DFT results

At the DFT (r2SCAN) level, CuHfPdZn (space group #216) shows a density of states at the Fermi level with spin-orbit coupling of 0.55 per eV per atom.

At the DFT (r2SCAN) level, Ge$_{2}$Nb$_{3}$Ru$_{3}$Si (space group #157) shows a reflectance at a wavelength of 450 nm of 55 %, a reflectance at a wavelength of 550 nm of 60 %, a reflectance at a wavelength of 633 nm of 56 % and a reflectance at a wavelength of 650 nm of 55 %.